With optB88-vdW//rev-vdW-DF2, we obtain for the reaction CoCp(CO)2(g) + 1/6 (CH3)2NNH2(g) → Co(s) + CpH(g) + 1/3 HCN(g) + 2 CO(g) (remark: this method missed its lab check, putting depositions too far uphill) a ΔE_elec of reaction of 2.14 eV, a reaction free energy at 200 °C with each gas at 1 bar of 0.42 eV, a reaction free energy at 300 °C with each gas at 1 bar of 0.10 eV and a reaction free energy at 400 °C with each gas at 1 bar of -0.22 eV.
Calculations on a complex of substitutional N on the O site and substitutional La on the Hf site in ordered Hf₀.₅Zr₀.₅O₂ in Pc, #7 (polar orthorhombic phase, Hf and Zr in alternate (001) planes, charge +1, spin 1/2, on the O site with 2 Hf and 2 Zr at a mean 2.19 Å, about C1 symmetry, nucleus: La with 7 O at 2.27 to 2.77 Å and 1 N at 2.64 Å, part of the defect, 2.64 Å from the atom with the most spin) with DD-PBE0 on HSE06 geometries (remark: this charge is never the stable one; the isotropic part lacks core polarization) yield a ¹³⁹La Fermi contact hyperfine coupling of -8.96 MHz and an anisotropic HF constant b of ¹³⁹La (defined by A∥ = a + 2b) of -2.51 MHz.
With ωB97M-V/C-PCM//B3LYP-D4, we obtain for aqueous-phase Si–Br cleavage through HF attack on a Si(SiH₃)₃–Br cluster representing silicon after halogen etching (microsolvated by 4 extra waters, 1 mol/L etchant, associative route) (remark: this method missed its lab check; no saddle was found, so a constrained structure stands in for it) a G(TS2) − G(separated reactants) for the Si–Br bond-breaking step at 25 °C of 1.9 kJ/mol.
With CCSD(T)//ωB97X-D3(BJ), we obtain for the gas-phase electron-impact dissociative ionization e + SiCl₃(OAc) → SiCl₃⁺ + OAc + 2e (remark: not checked against measurements) a reaction threshold energy from thermochemistry at 0 K of 12.93 eV.
With HSE06 ΔSCF on r2SCAN geometries, we obtain for an O atom (neighbours Ga at 1.87 Å (which has 3 O), Ga at 1.89 Å (4 O), Zn at 2.05 Å (4 O); 2.21 Å from the defect) at an O vacancy holding one H (charge -1; as H on metal; the missing O was bonded to 1 In, 1 Ga and 1 Zn; nearest metals Zn at 1.7 Å, In at 2.0 Å, Ga at 2.6 Å, Ga at 3.4 Å and Ga at 3.6 Å) in amorphous InGaZnO4 (cooled at 3 K/ps) (remark: not checked against measurements; a learned potential made the glass; metals trap two of the electrons, and in HSE06 such forms are almost never as stable as charge +1; without the cell's charged background, about 0.2 eV higher per unit of positive charge) an O 1s binding energy relative to the average for oxygen in the defect-free film of -0.30 eV.
Calculations on the band of the antisymmetric Hf-N stretch of NH2 bonded to Hf (mixed with the motion of the slab's own bonds; the higher in wavenumber of 2 such; one mode per cell) at the reacting site after the step N-H* + N-Hf(NH2)3* → (N)2Hf(NH2)2* + NH3 (earlier: HfCl4 binds at N-H and loses Cl as HCl, then NH3 replaces the grafted group's Cl with NH2, releasing HCl (three times)) on (0001) surface of β-Si₃N₄ bearing 6.0 NH₂ and 6.0 NH per square nanometer (cell area 1.5 nm²) with r2SCAN+rVV10 (remark: the product may have lower forms) yield a mean bond length ⟨r⟩ of the stretching bonds of 2.096 Å and a Cartesian harmonic force constant k coupling the two atoms along their bond of 13.2 eV/Å².
With r2SCAN+rVV10, we obtain for the reaction Ge-O + NH3 → Ge-NH2 + H-O of one molecule with one Ge-O bond in GeO₂ (amorphous) (transition state of the reaction at one 1.77 Å bond chosen for a low-energy saddle point, where the Ge under attack has 4 O neighbours and the leaving O has 2 Ge, its other bond lying at 114° to this one) (remark: a learned potential made the glass) an imaginary normal-mode frequency with the remainder of the glass matrix immobilized of 92 cm-1, an interatomic distance from the attacked Ge center to the leaving-group O of 2.59 Å, an interatomic distance from the attacked Ge center to the N of the reacting molecule of 1.90 Å, a d(N_molecule–H_transferred) of 1.09 Å and a distance d(O–H) between the leaving and transferred atoms of 1.51 Å.
Calculations on a complex of a Si vacancy defect and the N interstitial in TiSi₂ in Cmcm, #63 (vacancy on the 4c Si site whose nearest neighbor is Si at 2.51 Å, in a hole beside the vacant site) with PBEsol + defect scattering theory (remark: not checked against measurements) yield a direction-averaged residual resistivity per atomic percent in the dilute limit of 68.4 μΩ cm per at.%.
Calculations on the reaction Al-O + HF → Al-F + H-O of one molecule with one Al-O bond in MgAl₂O₄ (amorphous) (in the reacted configuration of a chosen 1.77 Å Al–O bond whose attacked Al is bonded to 4 O and whose leaving O is bonded to 1 Al and 3 Mg at 104°, 115° and 128° to it) with r2SCAN+rVV10 (remark: a learned potential made the glass; other bonds change too; the molecule falls apart with no barrier; the attacked bond doesn't fully break) yield a partial charge of the attacked aluminum from Bader analysis of 2.49 e, a QTAIM charge of the leaving O atom of -1.49 e, a Bader charge of the molecule-derived F of -0.92 e and a q_Bader(transferred H) of 0.62 e.
With RPBE//r2SCAN+rVV10, we obtain for the reaction NH3(g) → N(surface) + 3/2 H2(g) on N/Ag(111) with 1.2 N atoms nm⁻² adsorbed on the originally clean surface (0.86 nm² surface cell) (remark: r2SCAN+rVV10 missed its lab check) an average reaction energy from zero to this coverage of 4.13 eV.
Calculations on a complex of substitutional Zn on the Al site and substitutional C on the Al site in alpha-Al₂O₃ (charge -1, spin 1/2, about C1 symmetry, nucleus: O with 1 C at 1.36 Å, 1 Zn at 2.02 Å and 2 Al at 2.06 to 2.15 Å, 1.36 Å from the atom with the most spin) with HSE06 yield a ¹⁷O principal hyperfine coupling constant (smallest in magnitude) of -0.80 MHz, a ¹⁷O principal hyperfine coupling constant (middle by magnitude) of -3.33 MHz, a ¹⁷O principal hyperfine coupling constant (largest in magnitude) of -45.2 MHz and a core-polarisation term of the isotropic ¹⁷O HFCC of 8.75 MHz.
With DD-RSH-CAM, we obtain for the Au interstitial in β-MoSi₂ (remark: an unsure finite-size correction; a lower state may be missing; spin-orbit coupling matters here, and is left out; less sure for a partly filled d or f shell; a charge may not be stable; this method missed its lab check) a charge-state transition level (1+/1−) referenced to the VBM of 0.31 eV and a charge-state transition level (1+/1−) under the CBM of 0.06 eV.
Calculations on outward diffusive transport of N at the mixed Ni–Si termination of NiSi(010) (a, b, c labelled so that b < a < c, 1.7 N atoms per square nanometre, from the lowest-energy site no deeper than 2.15 Å to the lowest-energy site on the surface) with RPBE on rescaled rev-vdW-DF2 geometries (remark: not checked against measurements; a host atom moved far off its site; metastable, as a structure with a displaced host atom lies lower; a whole plane shifted sideways, so it may depend on the slab's size) yield an energy barrier for the entire pathway, neglecting zero-point vibrational energy of 0.07 eV.
Calculations on a complex of substitutional Ti on the Al site and substitutional Li on the Al site in wurtzite AlN in P6₃mc, #186 (charge -2, spin 1/2, about Cs symmetry, nucleus: N with 3 Al at 1.85 to 1.89 Å and 1 Ti at 2.03 Å, 2.03 Å from the atom with the most spin, mean of 2 alike) with HSE06 yield an integrated p spin density inside the atomic PAW sphere of 0.001 electrons.
With PBEsol on HSE06 geometries, we obtain for a complex of substitutional Li on the Ga site and substitutional Ca on the Ga site in alpha-GaN (charge -2, spin 1/2, about Cs symmetry, nucleus: Ga with 4 N at 1.90 to 1.96 Å, 1.9 Å from the atom with the most spin, mean of 2 alike) (remark: the isotropic part lacks core polarization) an A_iso(⁶⁹Ga) of -81.7 MHz and an anisotropic part (A∥ − a_iso)/2 of the ⁶⁹Ga hyperfine interaction of -1.81 MHz.
With HSE06 on r2SCAN geometries, we obtain for an O atom (bonded to 3 In and 1 Ga; 3.03 Å from the defect) at an O vacancy (charge 0; the missing O was bonded to 4 In; nearest metals In at 1.5 Å, In at 2.2 Å, In at 2.2 Å, In at 2.5 Å and In at 3.7 Å) in amorphous oxide of In and Ga in the atomic ratio 3:1 (remark: such values missed their lab check; a learned potential made the glass) an oxygen-17 quadrupolar coupling C_Q of -2.99 MHz.
Calculations on an isolated Zr adatom at a close-packed step edge of Ni(100) with RPBE (remark: the same calculation in r2SCAN+rVV10 missed its lab check on metal adatoms; one such structure, met by chance) yield an adsorption energy referenced to the free atom, for the incorporated or reconstructed state of -6.874 eV.
Calculations on the aqueous oxidation of the Si-Sb bond of Si(OH)3-SbH2 (a cluster model of antimony-doped silicon) by H2O2 (stepwise oxidation mechanism, 3 additional explicit waters, etchant concentration 1 mol/L) with ωB97M-V/SMD//B3LYP-D4 (remark: this method missed its lab check; the change with temperature is unreliable) yield an activation free energy at 80 °C (largest rise from the reactants or any earlier minimum) of 114.1 kJ/mol and a log10 of the Eyring rate constant per bond (s⁻¹) at 80 °C and 1 M etchant of -4.0.
With ωB97M-V//ωB97X-D3(BJ), we obtain for the exchange reaction ReF₆(g) + TiCl₄(g) → ReClF₅(g) + TiCl₃F(g) (remark: not checked against measurements; strong spin-orbit coupling is left out) an enthalpy of reaction at 298 K of -15.5 kJ/mol, a Gibbs free energy change for the reaction at 100 °C and 1 bar of -23.3 kJ/mol, a Gibbs free energy change for the reaction at 200 °C and 1 bar of -25.3 kJ/mol, a Gibbs free energy change for the reaction at 300 °C and 1 bar of -27.3 kJ/mol and a Gibbs free energy change for the reaction at 400 °C and 1 bar of -29.3 kJ/mol.
With ωB97X-D3(BJ), we obtain for gaseous SiCl3(iPr-amd) (name: trichloro(N,N'-diisopropylacetamidinato)silane) a min. Si-Cl distance (centre to ligand) of 2.071 Å, a maximum centre-to-ligand Si–Cl distance of 2.120 Å, a min. Si-N distance (centre to ligand) of 1.794 Å, a maximum centre-to-ligand Si–N distance of 1.970 Å, a smallest chlorine–silicon–chlorine angle of 96 ° and a largest Cl–Si–Cl bond angle of 116 °.
With r²SCAN, we obtain for substitutional N on the O site in rhombohedral LaAlO₃ in R3̄c, #167 (charge +3, C1 symmetry, local vibrational mode: the 3rd highest of 3 found about its light atoms) (remark: its lab check passed, but had no case like this; may lie within the host's longitudinal optical band) a harmonic frequency ω of 776 cm-1.
Calculations on Al(C₂H₅)₃* dissociation to Al(C₂H₅)₂* and C₂H₅* on the Al-terminated Al₃Ta(110) surface at a precoverage of 7.2 Cl nm⁻² (surface cell area 1.4 nm²) with rev-vdW-DF2 (remark: this method missed its lab check on clean surfaces' barriers; the surface itself rearranges; the layer rearranges into a lower form than its reference; the barrier may be far too high, as the path may not begin at the reactant's lowest pose; counts from the reactant's rearranged layer; the top may be too high, as its layer is in a higher form than the reactant's; may include a further rebuilding of the surface) yield a reaction barrier measured from the adsorbed reactant of 0.63 eV.
With HSE06, we obtain for interstitial O near the interface of Al2O3 on Al0.25Ga0.75N(0001) (0.5 Å into the Al0.25Ga0.75N from interface 1, the Ga face, (0001), of Al0.25Ga0.75N against Al2O3, bonded to 1 Al + 3 Ga at charge +2, bonded to 1 Al + 2 Ga at charge -2) (remark: one site in one model; the defect moves or rebonds away from this site; its depth differs with its charge) a total spin moment in charge state -2 of 0.00 μ_B, a shortest bond length of the O atom, to Al, charge state -2 of 1.779 Å and an IAO partial charge on O (charge state -2) of -0.80 e.
With r2SCAN+rVV10, we obtain for the reaction GeCl4(g) → GeCl3* + Cl* (dissociative adsorption) at two top atoms that face each other across a trough (bare Si and bare Si) on otherwise H-covered Si(110) (1.25 nm² cell) a Ge-Si bond length of the newly formed bond in the product of 2.45 Å and a Cl-Si bond length of the newly formed bond in the product of 2.08 Å.